r2SCAN+rVV10//rev-vdW-DF2 predicts that the reaction Ru(MeCp)2* → Ru(MeCp)* + (MeCp)* on Ru(0001) precovered with 7.5 CO per nm² (1.59 nm² cell) (remark: the same calculation in rev-vdW-DF2 missed its lab check on clean surfaces' barriers; the clean surface was searched harder than the layer; the clean surface's value is doubtful) has a difference in gas-referenced transition-state energy between the covered and clean surfaces (covered − clean) of -0.22 eV.
rev-vdW-DF2 gives HCOOH* → HCO* + OH* on PF3-precovered Rh(111) (3.0 PF3/nm²) (1.01 nm² cell) (remark: this method missed its lab check on clean surfaces' barriers; the barrier may be too high, as the path starts above the reactants' lowest state; the clean surface's value is doubtful) a difference in gas-referenced transition-state energy between the covered and clean surfaces (covered − clean) of 0.01 eV.
rev-vdW-DF2 predicts that SiH2I2(ads) → SiH2I(ads) + I(ads) on Si-terminated TaSi2(10-12) at an I precoverage of 6.5 nm⁻² (1.53 nm² cell) (remark: this method missed its lab check on clean surfaces' barriers; the barrier may be far too high, as the path may not begin at the reactant's lowest pose; the layer rearranges into a higher form than its reference, and a lower one may exist; the search may have missed a lower arrangement of the layer; it binds differently on the clean surface) has a difference in gas-referenced transition-state energy between the covered and clean surfaces (covered − clean) of 2.77 eV.
rev-vdW-DF2 gives the reaction MoH2Cp2* → MoH2(Cp)* + (Cp)* on Mo(110) precovered with 10.3 CO per nm² (1.75 nm² cell) (remark: this method missed its lab check on clean surfaces' barriers; the saddle has no imaginary mode on a rigid slab) a difference in gas-referenced transition-state energy between the covered and clean surfaces (covered − clean) of 2.67 eV.
RPBE//rev-vdW-DF2 predicts that AlH(CH3)2* → Al(CH3)2* + H* on Al/Ni-terminated NiAl(110) with 2.4 Cp/nm² preadsorbed (1.64 nm² cell) (remark: the layer rearranges into a higher form than its reference, and a lower one may exist; the search may have missed a lower arrangement of the layer; the clean surface's cell may differ in width) has a difference in gas-referenced transition-state energy between the covered and clean surfaces (covered − clean) of 0.57 eV.
RPBE//rev-vdW-DF2 gives SiCl4(ads) → SiCl3(ads) + Cl(ads) on Si-terminated tetragonal WSi2(112), CH3-precovered at 4.8 nm⁻² (1.24 nm² cell) (remark: only an estimate, as no saddle converged; the clean surface's value is doubtful; it binds differently on the clean surface) a difference in gas-referenced transition-state energy between the covered and clean surfaces (covered − clean) of 1.47 eV.
rev-vdW-DF2 gives the surface reaction SiH4(a) → SiH3(a) + H(a) on the Si termination of Mo3Si(110) in the presence of 8.9 preadsorbed Si atoms per nm² (1.35 nm² cell) (remark: this method missed its lab check on clean surfaces' barriers; it binds differently on the clean surface) a difference in gas-referenced transition-state energy between the covered and clean surfaces (covered − clean) of 1.42 eV.
r2SCAN+rVV10//rev-vdW-DF2 predicts that Co(CH2CHCH2)(CO)3* → Co(CH2CHCH2)(CO)2* + CO* on N(CH3)2-precovered (2.6 nm⁻²) Co/Si-terminated CoSi(100) (1.56 nm² cell) (remark: the same calculation in rev-vdW-DF2 missed its lab check on clean surfaces' barriers; the slab's lower magnetic state isn't used; the clean surface's value is doubtful) has a difference in gas-referenced transition-state energy between the covered and clean surfaces (covered − clean) of 0.29 eV.
optB88-vdW//rev-vdW-DF2 predicts that the elementary step Cu(acac)2(ads) → Cu(CH3C(O)CHC(CH2)O)(acac)(ads) + H(ads) on the Al-terminated (001) surface of θ-CuAl2 precovered with 1.6 CH3CH(CH2)CH3 per nm² (1.83 nm² cell, acac: acetylacetonate) (remark: the same calculation in rev-vdW-DF2 missed its lab check on clean surfaces' barriers; the surface itself rearranges; counts from the reactant's rearranged layer; the clean surface was searched harder than the layer; the clean surface's value is doubtful) has a difference in gas-referenced transition-state energy between the covered and clean surfaces (covered − clean) of -0.60 eV.
r2SCAN+rVV10//rev-vdW-DF2 predicts that the reaction Ni(EtCp)2* → Ni(cyclo[C(CHCH3)CHCHCHCH])(EtCp)* + H* on Ni/Si-terminated NiSi(111) precovered with 7.8 Ni per nm² (1.54 nm² cell) (remark: the same calculation in rev-vdW-DF2 missed its lab check on clean surfaces' barriers; the clean surface was searched harder than the layer; it binds differently on the clean surface) has a difference in gas-referenced transition-state energy between the covered and clean surfaces (covered − clean) of -0.52 eV.
r2SCAN+rVV10//rev-vdW-DF2 predicts that CH3OH* → CH2OH* + H* on acac-precovered Ir(211) (1.6 acac/nm²) (1.82 nm² cell, acac: acetylacetonate) (remark: the same calculation in rev-vdW-DF2 missed its lab check on clean surfaces' barriers; the layer has a lower arrangement that the search missed; the layer rearranges into a higher form than its reference, and a lower one may exist; the search may have missed a lower arrangement of the layer; the clean surface's cell may differ in width) has a difference in gas-referenced transition-state energy between the covered and clean surfaces (covered − clean) of 0.13 eV.
optB88-vdW//rev-vdW-DF2 gives Si2Cl6* dissociation into SiCl2SiCl3* and Cl* on the Si-terminated (112) surface of tetragonal MoSi2 with 4.8 preadsorbed I atoms per nm² (1.24 nm² cell) (remark: the same calculation in rev-vdW-DF2 missed its lab check on clean surfaces' barriers; the barrier may be too high, as the path starts above the reactants' lowest state; the surface itself rearranges; the layer rearranges into a higher form than its reference, and a lower one may exist; the clean surface's value is doubtful; it binds differently on the clean surface) a difference in gas-referenced transition-state energy between the covered and clean surfaces (covered − clean) of 1.81 eV.
rev-vdW-DF2 gives Si3H8* ⟶ SiH3SiHSiH3* + H* on a 8.8 nm⁻² Cl-precovered, Si-terminated RhSi(011) surface (MnP type, b < a < c) (1.58 nm² cell) (remark: this method missed its lab check on clean surfaces' barriers; the barrier may be far too high, as the path may not begin at the reactant's lowest pose; the layer rearranges into a higher form than its reference, and a lower one may exist; the barrier may be too low, as DFT didn't follow the whole path; the clean surface was searched harder than the layer) a difference in gas-referenced transition-state energy between the covered and clean surfaces (covered − clean) of 0.14 eV.
rev-vdW-DF2 gives the reaction TiCpCl3* → TiCpCl2* + Cl* on Si-terminated C54-TiSi2(111) precovered with 3.7 N(CH3)2 per nm² (1.36 nm² cell) (remark: this method missed its lab check on clean surfaces' barriers; the layer rearranges into a higher form than its reference, and a lower one may exist; it binds differently on the clean surface) a difference in gas-referenced transition-state energy between the covered and clean surfaces (covered − clean) of 0.84 eV.
r2SCAN+rVV10//rev-vdW-DF2 gives SiHCl3* dissociation into SiHCl2* and Cl* on Si-terminated NbSi2(10-12) with 16.3 preadsorbed F atoms per nm² (1.53 nm² cell) (remark: the same calculation in rev-vdW-DF2 missed its lab check on clean surfaces' barriers; the layer has a lower arrangement that the search missed; the barrier may be too high, as the path starts above the reactants' lowest state; the surface itself rearranges; the layer rearranges into a higher form than its reference, and a lower one may exist; may include a further rebuilding of the surface; the clean surface's value is doubtful) a difference in gas-referenced transition-state energy between the covered and clean surfaces (covered − clean) of 4.48 eV.
RPBE//rev-vdW-DF2 predicts that the reaction AlCl3* → AlCl2* + Cl* on Al-terminated γ-TiAl(110) precovered with 4.4 N(CH3)2 per nm² (1.37 nm² cell) (remark: the saddle has no imaginary mode on a rigid slab; the layer rearranges into a higher form than its reference, and a lower one may exist; it binds differently on the clean surface) has a difference in gas-referenced transition-state energy between the covered and clean surfaces (covered − clean) of 2.10 eV.
r2SCAN+rVV10//rev-vdW-DF2 gives the reaction Ni(CH2CHCH2)(Cp)* → Ni(cyclo[CCHCHCHCH])(CH2CHCH2)* + H* on Ni-terminated δ-Ni2Si(100) (axes b < a < c) precovered with 4.8 I per nm² (1.05 nm² cell) (remark: the same calculation in rev-vdW-DF2 missed its lab check on clean surfaces' barriers; the layer rearranges into a higher form than its reference, and a lower one may exist; it binds differently on the clean surface) a difference in gas-referenced transition-state energy between the covered and clean surfaces (covered − clean) of 2.57 eV.
rev-vdW-DF2 gives the reaction Co(tmeda)Cl2* → Co(CH3N(CH3)CH2CHN(CH3)CH3)Cl2* + H* on Si-terminated CoSi2(111) precovered with 5.4 CH3 per nm² (1.49 nm² cell, tmeda: tetramethylethylenediamine) (remark: this method missed its lab check on clean surfaces' barriers; the surface itself rearranges; the clean surface was searched harder than the layer; only an estimate, as no saddle converged; the clean surface's value is doubtful) a difference in gas-referenced transition-state energy between the covered and clean surfaces (covered − clean) of 0.51 eV.
rev-vdW-DF2 gives the elementary step Al(CH3)3* → Al(CH3)2* + CH3* over the Al termination of Al3Ta(110) covered by an additional 17.2 Al atoms per nm² (1.4 nm² cell) (remark: this method missed its lab check on clean surfaces' barriers; the surface itself rearranges; the clean surface was searched harder than the layer; it binds differently on the clean surface; the clean surface's value is doubtful) a difference in gas-referenced transition-state energy between the covered and clean surfaces (covered − clean) of 0.37 eV.
rev-vdW-DF2 predicts that the reaction ScCp2Cl* → ScCp2* + Cl* on Al/Sc-terminated Al3Sc(111) precovered with 2.5 (Cp) per nm² (2.03 nm² cell) (remark: this method missed its lab check on clean surfaces' barriers; the surface itself rearranges) has a difference in gas-referenced transition-state energy between the covered and clean surfaces (covered − clean) of 1.00 eV.